Simulation summary

Q: What does MACE-MPA-0 (machine-learned potential) give for SnAl2SiO6 [R3]?
A: The B_0 is 173 GPa.

Q: What does PET-MAD-S 1.6 (machine-learned potential) give for monoclinic ordered TiSi0.5Ge0.5 [C2/m]?
A: The B_0 is 123 GPa.

Q: What does DFT-r2SCAN give for tetragonal LiSb [P4/mmm]?
A: The B_0 is 43 GPa.

Task: estimate the DFT-PBE result for cubic Co (cobalt) [Fm-3m].
Answer: B_0 216 GPa
In the lab, it shows a bulk modulus of 187 GPa (fcc).

Q: What does DFT-r2SCAN give for rock-salt silicon carbide?
A: The B_0 is 263 GPa.
Measurements on SiC (β, F-43m) find a bulk modulus of 220 GPa.

Task: estimate the SevenNet-l3i5 (machine-learned potential) result for Sc4HfZrSi2O14 [Cm].
Answer: B_0 119 GPa

Task: estimate the MACE-MPA-0 (machine-learned potential) result for trigonal Fe3Co2Ni [P-3m1].
Answer: B_0 191 GPa

Q: What does DFT-PBEsol give for trigonal SnGe2Te3 [P3m1]?
A: The B_0 is 42 GPa.

Task: estimate the PET-OMat-S (machine-learned potential) result for trigonal ZrTiTaN3 [P3m1].
Answer: B_0 276 GPa

Q: What does rev-vdW-DF2 give for c-boron nitride?
A: The B_0 is 379 GPa.
In experiments on it, the bulk modulus is 369 GPa (cubic).

Task: estimate the PET-OMat-S (machine-learned potential) result for orthorhombic Sr2PdAu3Ge4 [Ibam] (ordering with Ibam symmetry, 50% of pairs unlike).
Answer: B_0 67 GPa

Q: What does GFN1-xTB (tight binding) give for GeSi3C6 [Cm] (remark: doubtful: it relaxed to a cell whose proportions differ from the given one's by over 8%)?
A: The B_0 is 170 GPa.

Q: What does DFT-PBEsol give for cubic SrMgGe [F-43m] (using the CaMgGe cell parameters)?
A: The B_0 is 60 GPa.

Task: estimate the SevenNet-0 (machine-learned potential) result for orthorhombic ordered LiTa0.5Nb0.5O3 [Amm2].
Answer: B_0 64 GPa

Task: estimate the MACE-MPA-0 (machine-learned potential) result for NaBiSn2O6 [C2/m].
Answer: B_0 48 GPa

Q: What does PET-MAD-S 1.6+D3(BJ) (machine-learned potential) give for orthorhombic In6PAs3Sb2 [Pmm2]?
A: The B_0 is 55 GPa.